DFT results

- alpha-alumina (space group R-3c, No. 167), Co_Al center, q = +1, S = 1/2, approximately C3 symmetry: PBEsol on HSE06 geometries net spin on all the Al atoms 0.01 electrons, net spin on all the Co atoms 0.75 electrons, net spin on all the O atoms 0.23 electrons